DFT results

Compound & Space group & Theory & Average volume per atom [Å3/atom] \\
\hline
tetragonal Cd1 K1 Sb1 & #129 & DFT-LDA & 30 \\
cubic Si1 V1 W1 & #216 & GGA-PBEsol & 17 \\